PBEsol gives PdCoNi6 (R-3m, #166) a calculated energy gap of 0.0 eV.

PBEsol gives CuAl2 (I4/mmm, #139) (biaxial ε_∥ = +2.4%, (001) plane) a calculated energy gap of 0.0 eV. Experimentally, unstrained CuAl2 (CuAl2 type, I4/mcm) has a band gap of 0 eV (a metal, no gap).

PBEsol predicts that Sn3O (P312) has a calculated energy gap of 0.0 eV.

r2SCAN predicts that Sc2AlGa3As6 (Cm, #8) (pressurized to 1.5 GPa) has a calculated energy gap of 0.0 eV.

PBE gives Cu2CoSnS4 (Fmm2) (+3% uniaxial strain along [001], other dimensions held) a calculated energy gap of 0.0 eV.

HSE06 gives a 2D slab of SnSe2 a calculated energy gap of 1.4 eV.

PBE predicts that BaPbHf2O6 (P4/mmm) (-3% biaxial strain in the (001) plane) has a calculated energy gap of 3.5 eV.

GW (G0W0 from PBE) predicts that GeO2 (I4_1/amd, #141) has a calculated energy gap of 4.6 eV. In the lab, GeO2 (rutile, P42/mnm) shows a band gap of 4.68 eV.

revTPSS predicts that Li2MnO2 (P-3m1) has a calculated energy gap of 1.3 eV.

PBEsol gives hexagonal close-packed Pt (biaxial ε_∥ = +4.5%, (0001) plane) a calculated energy gap of 0.0 eV. Experimentally, unstrained Pt (Fm-3m) has a band gap of 0 eV (a metal, no gap).

r2SCAN predicts that a sheet of Sb2S3 has a calculated energy gap of 1.4 eV.

LDA predicts that Sr2CuSbO6 (Fm-3m, #225) has a calculated energy gap of 0.0 eV.